formula	space group	functional	remark	calculated band-gap energy [eV]
W3MoMn8	P3m1	r²SCAN	-	0.00
SnICl	Pnma	HSE	-	3.15
Pr3Si6N11	P4bm	HSE	4f levels left out	4.07
CoAuO2	R-3m	HSE	-	1.38
Y10Ge3Bi3	P-62m	r²SCAN	-	0.00
Ca2Ni2Si	Fdd2	HSE	-	0.00
Cs2Nb3O5Cl7	C2/c	r²SCAN+rVV10	-	2.85
KNH2SeO3	P21/c	HSE	-	5.92
Ag2CdF4	Cmmm	r²SCAN	-	0.92
BaCuHgF6	C2	r²SCAN	-	2.39
Tl2CeCu2S4	C2/m	HSE	-	1.36
Sr6Se5	C2/m	HSE	-	0.71
CaTa2O(P4O13)(P2O7)	C2/m	HSE	-	4.85
RbBePuSe3	P21/m	r²SCAN+rVV10	-	0.69
Fr2RbAlCl6	Fm-3m	HSE	-	6.06
SrPd2Al10	Cmcm	r²SCAN	-	0.00